Task: estimate the DFT-r2SCAN result for CuAuGaAlTe4 (I-4).
Answer: calculated band gap 0.25 eV

Task: estimate the r2SCAN+rVV10 result for CdSnN2 (R-3m).
Answer: calculated band gap 0.29 eV

Q: What does r2SCAN+rVV10 give for SnGe2Se3 (P3m1)?
A: The bulk modulus is 38 GPa.

Q: What does r2SCAN+rVV10 give for CuAsTeSe (P21/m)?
A: The density is 5.76 g/cm³, the cohesive energy is 3.20 eV/atom and the states at Fermi level is 0.054 per eV per atom.

Q: What does DFT-r2SCAN give for GaGeO3 (P-31m)?
A: The volume is 12.6 Å³/atom.

Task: estimate the HSE06, on the structure from r2SCAN, of the electrons alone, at long wavelengths result for CsAsP2O7 (C2).
Answer: birefringence in HSE06 0.131 and refractive index in HSE06 1.581

Task: estimate the DFT-r2SCAN result for GdMnCu4 (Cmmm).
Answer: energy of formation -0.15 eV/atom

Task: estimate the DFT-PBEsol result for MgTi2N3 (Immm).
Answer: net moment 0.00 μB/atom

Q: What does phonons alone in r2SCAN, at 300 K give for Ti3BeB5 (P-62m) (spin-orbit: if heavy)?
A: The phonon-limited resistivity at 300 K is 7.93 μΩ cm and the mean free path of electrons at 300 K in r2SCAN, with any correction for spin-orbit coupling is 19.2 nm.

Task: estimate the DFT-r2SCAN result for the (201) surface of Zr3Se4 (Cmmm).
Answer: surface energy 0.49 J/m2

Q: What does DFT-r2SCAN give for a (1 1 0)-oriented Y10AuP5S4 surface (P4/mmm)?
A: The surface energy is 0.76 J/m2.

Task: estimate the DFT-r2SCAN result for ScRhGe (Pnma).
Answer: shear modulus 66 GPa and Young's modulus 173 GPa

Task: estimate the DFT-r2SCAN result for ScZr2C3 (C2/m).
Answer: energy of formation -0.79 eV/atom

Task: estimate the AMSET (on r2SCAN's bands) result for HgGeSe3 (C2221) (wavelength: 470, thickness: 400, diameter: 20, bias: 0.8, gap: HSE06, bands: semilocal).
Answer: mobility of electrons in the photodiode 141.0 cm²/(V s) and mobility of holes in the photodiode 18.3 cm²/(V s)

Q: What does phonons alone in r2SCAN, at 300 K give for Li6Pd5As (C2/m)?
A: The mean free path of electrons at 300 K in r2SCAN is 19.8 nm.

Q: What does DFT-r2SCAN give for the (10-10) surface of Ti4SiN3 (P63/mmc)?
A: The surface energy is 1.65 J/m2.